zinc blende GeSi, Fe substitutional on Ge (Fe_Ge), ordered model, q = -1, S = 1/2, without phonon-carrier scattering, n_def = 1×10²⁰ cm⁻³; PBEsol (partly with r2SCAN force constants) + T-matrix and Boltzmann transport (remark: the same calculation in r2SCAN missed its lab check on dopants that give free carriers; leaves out scattering by the defect's spin or reorientation; rough, as its electronic state depends on the k-points; the real, disordered material conducts heat much less well); reduction of the lattice thermal conductivity at 300 K 71 %; added thermal resistivity at 300 K 23 m K/kW
intermediate in the aqueous oxidation of the Si-Si bond of Si(SiH3)3-SiH3 (a cluster model of silicon) by H2O2, 3 further explicit waters, etchant at 1 mol/L, multistep oxidation; at this point: with the bond whole; B3LYP-D4/C-PCM; Si-Si distance (bond to the leaving group) 2.353 Å
amorphous InGaZnO4, O atom (bonded to 4 In; 3.09 Å from the defect) at interstitial H (charge +1; as a hydroxyl; nearest metals In at 2.4 Å, In at 2.7 Å, Zn at 2.8 Å, Ga at 2.8 Å and In at 2.9 Å); HSE06 on r2SCAN geometries (remark: such values missed their lab check; a learned potential made the glass); quadrupole coupling C_Q of ¹⁷O 2.70 MHz
adsorbate-free Ge(001)-(2×1) strained biaxially by −1.5% in the surface plane, reaction Ge2H6(g) → GeH3* + GeH3* (dissociative adsorption; the two halves go to facing atoms of two dimer rows) at whichever two nearby dimer atoms give the lowest path (bare Ge and bare Ge), slab model with a 2.48 nm² lateral cell; transition-state theory on rev-vdW-DF2//r2SCAN+rVV10 (remark: r2SCAN+rVV10 missed its lab check on barriers; a lower path may exist); log10 of the rate of crossing the barrier in s⁻¹ (from the gas at 1 Torr, per free site, 300 °C) -0.3; log10 of the rate of crossing the barrier in s⁻¹ (from the gas at 1 Torr, per free site, 400 °C) 0.0; log10 of the rate of crossing the barrier in s⁻¹ (from the gas at 1 Torr, per free site, 500 °C) 0.2; log10 of the rate constant of crossing the barrier in s⁻¹ (from the adsorbed state, 300 °C) 6.6; log10 of the rate constant of crossing the barrier in s⁻¹ (from the adsorbed state, 400 °C) 7.4; log10 of the rate constant of crossing the barrier in s⁻¹ (from the adsorbed state, 500 °C) 8.0
amorphous SiO2 with 4.1 OH per nm², reaction Ru(tmm)(CO)3 → Ru(tmm)(CO)2* + CO (Ru(tmm)(CO)3 = tricarbonyl(trimethylenemethane)ruthenium) at a full inhibitor layer of tris(dimethylamino)(methyl)silane (bound by SiMe(NMe2)3 + H* → SiC5H15N2* + C2H7N; 1.4 per nm²), 1.45 nm² cell; ωB97M-V//r2SCAN+rVV10 (remark: not checked against measurements; one patch of a glass that a learned potential made; the slab has a lower form); transition-state energy (relative to the separated reactants) 1.02 eV; activation barrier (from the adsorbed state) 1.71 eV; shift of the transition-state energy by the inhibitor (inhibited less uninhibited surface, each at its best site) 0.18 eV; reaction energy (from the separated reactants to the adsorbed products) 0.84 eV; reaction energy (from the separated reactants to the separated products) 0.65 eV
gaseous PtCl(CO)⁺, singlet, cation of: carbonylchloroplatinum; PBE0-D3(BJ)//ωB97X-D3(BJ); electronic energy of the triplet relative to the singlet 0.43 eV
zinc blende indium phosphide, Al interstitial (Al_i); DD-RSH-CAM (remark: a lower state may be missing; this method missed its lab check); highest stable charge 3 e; lowest stable charge 0.00 e
gaseous LaCl3(NH3), name: amminetrichlorolanthanum; ωB97X-D3(BJ); La-Cl distance (center to ligand) 2.622 Å; La-N distance 2.606 Å; Cl-La-Cl angle 120 degrees; smallest Cl-La-N angle 89 degrees; largest Cl-La-N angle 90 degrees
the 180° domain wall on (10-10) in wurtzite Al0.833Mg0.111Ta0.056N, the zigzag inversion boundary IDB*, one random arrangement of 216 sites; r2SCAN+rVV10; lattice constant a (of a single domain) 3.156 Å; lattice constant c (of a single domain) 4.999 Å
pristine p(2×2)-reconstructed Si(100) with buckled dimers, surface Si atom (bonded to 3 Si, and to S of the adsorbate; 0.3 Å below the adsorbate-free surface's top heavy atom) beside reacted SF4 (split into FS (on Si) and 3 × F (on Si)), surface coverage 0.85 nm⁻²; HSE06 ΔSCF on r2SCAN+rVV10 geometries (remark: its lab check passed, but had no case like this; other products may be lower); core-level Si 2p3/2 binding energy (from the vacuum level of the adsorbate-free surface, calibrated to one measured line) 104.63 eV; core-level Si 2p3/2 binding-energy shift (relative to the substrate's own line) 0.33 eV
gas-phase negative ion formation via e⁻ + MgH(NH2) → Mg(NH2) + H⁻; B2GP-PLYP-D3(BJ)//ωB97X-D3(BJ) (remark: not checked against measurements); thermochemical threshold energy at 0 K 2.37 eV
the gas-phase reaction SiH(NMe2)3 + NH3 → Si(NH2)(NMe2)3 + H2; ωB97M(2)//PBE0-D3(BJ) (remark: not checked against measurements; the barrier from the reactants' complex may be much higher); activation enthalpy at 298 K (one step, from separated reactants) 171.7 kJ/mol